First-principles data

TaCo4Cu intermetallic (space group F-43m), neutral copper on the cobalt site (CuCo), calculated in a cell of 24 atoms; LDA; near-Fermi-level density of states (DOS, window half-width ≈ 0.4 eV) 1.310 states/eV per atom; DOS spin polarization near E_F -29.02 %; net spin magnetization integrated over the cell 6.642 μB; max. atomic spin moment m_s 0.543 μB
Ba3Pt7Sn2 (space group C2/m), neutral Pt vacancy (6-fold site), 36-atom cell; WC; near-Fermi-level density of states (DOS, window half-width ≈ 0.4 eV) 0.434 states/eV per atom
Mo2RhPt intermetallic (space group Pmm2); mBEEF; near-Fermi-level density of states (DOS, window half-width ≈ 0.4 eV) 0.595 states/eV per atom
CaPd3Si2 (space group Imm2), Al substituting for Si (site 2 of 2), 1 in 12; BEEF-vdW; near-Fermi-level density of states (DOS, window half-width ≈ 0.4 eV) 0.366 states/eV per atom
Hf5Ti3Mo6 (space group Pm); r2SCAN-L; near-Fermi-level density of states (DOS, window half-width ≈ 0.4 eV) 1.279 states/eV per atom
Co2AgCu2Al5 (space group Cm), neutral Cu interstitial, 30-atom cell; r2SCAN (remark: doubtful: the average over energy may be far from the value at the Fermi level itself, and can even change the other way); near-Fermi-level density of states (DOS, window half-width ≈ 0.4 eV) 0.362 states/eV per atom
calcium iron nitride (Ca3FeN3) (space group P63/m); BEEF-vdW; near-Fermi-level density of states (DOS, window half-width ≈ 0.4 eV) 0.310 states/eV per atom; max. atomic spin moment m_s 1.825 μB
Ge4Si5C3 (space group P3m1); PBEsol; near-Fermi-level density of states (DOS, window half-width ≈ 0.4 eV) 0.227 states/eV per atom
ScIn intermetallic (space group P4/mmm), neutral vacant scandium site (VSc), calculated in a cell of 32 atoms; PBEsol; near-Fermi-level density of states (DOS, window half-width ≈ 0.4 eV) 0.843 states/eV per atom
Ti4Al intermetallic (space group C2/c); HISS (remark: doubtful: the average over energy may be far from the value at the Fermi level itself, and can even change the other way); near-Fermi-level density of states (DOS, window half-width ≈ 0.4 eV) 0.692 states/eV per atom
rhodium silver fluoride (RhAgF6) (space group R-3); LDA; near-Fermi-level density of states (DOS, window half-width ≈ 0.4 eV) 0.726 states/eV per atom; DOS spin polarization near E_F -31.62 %; max. atomic spin moment m_s 0.881 μB
2Ha-tantalum diselenide, arsenic substitutional on tantalum (AsTa), 1 of 8 replaced; r2SCAN+D3(BJ); near-Fermi-level density of states (DOS, window half-width ≈ 0.4 eV) 0.479 states/eV per atom
TiNb3Co8 intermetallic (space group P3m1), neutral vacant cobalt site (VCo) (site 2 of 4), calculated in a cell of 36 atoms; PBEsol; near-Fermi-level density of states (DOS, window half-width ≈ 0.4 eV) 1.461 states/eV per atom; DOS spin polarization near E_F -10.11 %; net spin magnetization integrated over the cell 9.74 μB; max. atomic spin moment m_s 0.871 μB
C2 Si1 Ta1 (space group Cm), germanium substitutional on silicon (GeSi) (site 1 of 2), 1 of 12 replaced; HSE06; near-Fermi-level density of states (DOS, window half-width ≈ 0.4 eV) 0.249 states/eV per atom
S3 Se2 Te1 Zr3 (space group P3m1), scandium substitutional on zirconium (ScZr) (next to 6 S), 1 of 12 replaced; TM; near-Fermi-level density of states (DOS, window half-width ≈ 0.4 eV) 0.209 states/eV per atom
NiAg2Cu5 intermetallic (space group Pmmm), neutral carbon interstitial (C_i), calculated in a cell of 32 atoms; HSE06; near-Fermi-level density of states (DOS, window half-width ≈ 0.4 eV) 0.231 states/eV per atom